Simulation summary

Compound & System & Method & Remark & Result \\
\hline
perovskite SrHfO3 with 1 Sr vacancy and 1 O vacancy in 8 formula units & lowest arrangement found, stress-free, space group Pm & HSE06 on r2SCAN+rVV10 geometries & not checked against measurements & calculated Eg 4.4 eV \\
polar orthorhombic (Pca21) ZrO2 with Gd on 12.5% of the cation sites and Nb on 12.5% of the cation sites & stress-free, one quasi-random Zr24Gd4Nb4O64 cell, uniform polarization reversal with the polar and spacer layers swapping roles & HSE06 on r2SCAN+rVV10 geometries & 4f levels left out & calculated Eg (at the transition state) 4.7 eV \\
180° ferroelectric domain wall parallel to (110) in the polar orthorhombic (Pca2_1) phase of Hf0.5Zr0.5O2 & with the tetragonal pattern reversed and the polar layers in register, cations ordered in planes that alternate along c & HSE06 on r2SCAN+rVV10 geometries & not checked against measurements & calculated Eg (of a single domain, on the supercell's k-mesh) 5.6 eV; calculated Eg (with the walls, on the supercell's k-mesh) 5.7 eV; VBM position relative to the single-domain VBM -0.02 eV; conduction band offset relative to a single domain 0.00 eV \\
180° wall between polar domains on the (10-10) plane of wurtzite SiC & IDB* (zigzag) inversion domain wall, biaxial strain -4% normal to the polar axis & HSE06 on r2SCAN+rVV10 geometries & not checked against measurements; small changes of the gap are unreliable & calculated Eg (of a single domain, on the supercell's k-mesh) 2.7 eV; calculated Eg (with the walls, on the supercell's k-mesh) 2.8 eV; VBM position relative to the single-domain VBM -0.04 eV; conduction band offset relative to a single domain 0.10 eV \\
erbium-doped ZrO2 in the polar Pca2_1 phase, Er on 6.25% of cation sites with compensating V_O on 1.56% of O sites & (111) film, -2% biaxial strain, one Zr30Er2O63 SQS & HSE06 on r2SCAN+rVV10 geometries & not checked against measurements; 4f levels left out & calculated Eg (counting any defect levels) 4.8 eV \\
TiO2 in the α-PbO2 structure with 6 Ti replaced by Ge in a cell of 8 formula units & one quasi-random cell, stress-free, space group Pc & HSE06 on r2SCAN+rVV10 geometries & not checked against measurements; the α-PbO2-type cell's phonons weren't tested & calculated Eg 4.6 eV \\
HfO2:C (Pca2₁, C on 3.12% of cation sites) & no applied stress, one quasirandom Hf31CO64 supercell, lowest-energy route found for polarity inversion of 32 f.u., path unconstrained & HSE06 on r2SCAN+rVV10 geometries & - & calculated Eg (at the transition state) 4.8 eV \\
(Mg, La) co-substituted perovskite SrTiO3 (1 Mg on Ti sites and 2 La on Sr sites per 4 formula units) & lowest in energy of the arrangements tried, cell shape and volume relaxed, space group P1 & HSE06 on r2SCAN+rVV10 geometries & not checked against measurements & calculated Eg 3.6 eV \\